Calculated properties

Calculations on the 2D heterostructure Mo0.25W0.75S2/HfS2 with HSE06 with r2SCAN's spin-orbit shift yield a calculated energy gap of the bottom layer of 2.007 eV and a calculated energy gap of the top layer of 2.048 eV. With HSE06 with r2SCAN's spin-orbit shift, we obtain for the 2D heterostructure WSeTe/Mo0.75W0.25Te2 a calculated energy gap of the bottom layer of 1.328 eV and a calculated energy gap of the top layer of 1.493 eV. Calculations on the 2D heterostructure Mo0.75W0.25Te2/ZrSeS with HSE06 with r2SCAN's spin-orbit shift (remark: unreliable, as it has next to no gap) yield a calculated energy gap of the bottom layer of 1.376 eV and a calculated energy gap of the top layer of 1.328 eV. With HSE06 with r2SCAN's spin-orbit shift, we obtain for the 2D heterostructure HfSe2/SnS a calculated energy gap of the bottom layer of 2.126 eV and a calculated energy gap of the top layer of 1.132 eV. With HSE06 with r2SCAN's spin-orbit shift, we obtain for PtS2 on HfSSe a calculated energy gap of the bottom layer of 1.411 eV and a calculated energy gap of the top layer of 2.621 eV. Calculations on the 2D heterostructure PtS2/MoS2 with HSE06 with r2SCAN's spin-orbit shift yield a calculated energy gap of the bottom layer of 2.074 eV and a calculated energy gap of the top layer of 2.621 eV. With HSE06 with r2SCAN's spin-orbit shift, we obtain for the 2D heterostructure WTeSe/PtSSe a calculated energy gap of the bottom layer of 2.111 eV and a calculated energy gap of the top layer of 1.493 eV. Calculations on the 2D heterostructure PtSeTe/HfS2 with HSE06 with r2SCAN's spin-orbit shift (remark: unreliable, as it has next to no gap) yield a calculated energy gap of the bottom layer of 2.007 eV and a calculated energy gap of the top layer of 1.131 eV. Calculations on WTeSe on MoTe2 with HSE06 with r2SCAN's spin-orbit shift yield a calculated energy gap of the bottom layer of 1.367 eV and a calculated energy gap of the top layer of 1.493 eV. With HSE06 with r2SCAN's spin-orbit shift, we obtain for the 2D heterostructure ZrSe2/Mo0.75W0.25S2 a calculated energy gap of the bottom layer of 2.064 eV and a calculated energy gap of the top layer of 1.075 eV. With HSE06 with r2SCAN's spin-orbit shift, we obtain for PtSeTe on Mo0.5W0.5S2 a calculated energy gap of the bottom layer of 2.051 eV and a calculated energy gap of the top layer of 1.131 eV. With HSE06 with r2SCAN's spin-orbit shift, we obtain for the 2D heterostructure SnS/BiOBr a calculated energy gap of the bottom layer of 3.083 eV and a calculated energy gap of the top layer of 2.126 eV.